Simulation summary

1. monoclinic Sc$_{2}$Zr (C2/m): r2SCAN meta-GGA elongation of the equilibrium crystal shape 1.02, flatness of the Wulff polyhedron 1.08, Wulff area ratio A$_{hkl}$/A$_{total}$ for the dominant form 18.2 %, average surface energy γ$_{avg}$ of the Wulff particle 1.40 J m-2, formation energy of a 5 nm nanoparticle 0.265 eV atom⁻¹, sphericity (Wulff construction) 0.95
2. cubic YbAu$_{2}$In (Fm$\bar{3}$m): r²SCAN+rVV10 elongation of the equilibrium crystal shape 1, flatness of the Wulff polyhedron 1, Wulff area ratio A$_{hkl}$/A$_{total}$ for the dominant form 46 %, average surface energy γ$_{avg}$ of the Wulff particle 1.145 J m-2, formation energy of a 5 nm nanoparticle -0.535 eV atom⁻¹, sphericity (Wulff construction) 0.97